## MoOCl4 adsorbed on Si-terminated hexagonal MoSi2(10-11)
detailed balance with unit sticking on rev-vdW-DF2 results
remark: this method missed its lab check on binding energies
desorption rate constant at 200 °C, log10(k/s⁻¹): -15.6
desorption rate constant at 300 °C, log10(k/s⁻¹): -9.7
desorption rate constant at 400 °C, log10(k/s⁻¹): -5.6

## Zn(N(CH3)2)(C2H5) adsorbed on Mo(110)
detailed balance with unit sticking on optB88-vdW//rev-vdW-DF2 results
remark: the same calculation in rev-vdW-DF2 missed its lab check on binding energies
desorption rate constant at 200 °C, log10(k/s⁻¹): -11.4
desorption rate constant at 300 °C, log10(k/s⁻¹): -6.4
desorption rate constant at 400 °C, log10(k/s⁻¹): -2.9

## SiF₃N(CH₃)₂ adspecies on the Si termination of Mo₃Si(110)
detailed balance with unit sticking on r2SCAN+rVV10//rev-vdW-DF2 results
remark: the same calculation in rev-vdW-DF2 missed its lab check on binding energies
desorption rate constant at 200 °C, log10(k/s⁻¹): 10.6
desorption rate constant at 300 °C, log10(k/s⁻¹): 11.7
desorption rate constant at 400 °C, log10(k/s⁻¹): 12.4

## SiClI₃ on Si-terminated RhSi(011) (MnP prototype, axes b < a < c)
detailed balance with unit sticking on rev-vdW-DF2 results
remark: this method missed its lab check on binding energies; some starts fell apart, so it may be short-lived
desorption rate constant at 200 °C, log10(k/s⁻¹): 7.4
desorption rate constant at 300 °C, log10(k/s⁻¹): 9.0
desorption rate constant at 400 °C, log10(k/s⁻¹): 10.1

## AlHI2 adsorbed on Al-terminated θ-CuAl2(001)
detailed balance with unit sticking on optB88-vdW//rev-vdW-DF2 results
remark: the same calculation in rev-vdW-DF2 missed its lab check on binding energies
desorption rate constant at 200 °C, log10(k/s⁻¹): -3.8
desorption rate constant at 300 °C, log10(k/s⁻¹): -0.1
desorption rate constant at 400 °C, log10(k/s⁻¹): 2.4

## CH3Cl adsorbed on Rh(211)
detailed balance with unit sticking on optB88-vdW//rev-vdW-DF2 results
remark: the same calculation in rev-vdW-DF2 missed its lab check on binding energies
desorption rate constant at 200 °C, log10(k/s⁻¹): 6.4
desorption rate constant at 300 °C, log10(k/s⁻¹): 7.9
desorption rate constant at 400 °C, log10(k/s⁻¹): 8.8

## Ru(10-11) with adsorbed cyclo-CH(CH₂CH₃)CH₂CH₂CH₂CH₂CH₂
detailed balance with unit sticking on rev-vdW-DF2 results
remark: this method missed its lab check on binding energies
desorption rate constant at 200 °C, log10(k/s⁻¹): 6.2
desorption rate constant at 300 °C, log10(k/s⁻¹): 8.0
desorption rate constant at 400 °C, log10(k/s⁻¹): 9.2

## HCN adsorbed on the Si/Ti-terminated Ti₅Si₃(0001) surface
detailed balance with unit sticking on rev-vdW-DF2 results
remark: this method missed its lab check on binding energies; the program warned about an electronic state
desorption rate constant at 200 °C, log10(k/s⁻¹): -26.9
desorption rate constant at 300 °C, log10(k/s⁻¹): -19.2
desorption rate constant at 400 °C, log10(k/s⁻¹): -13.8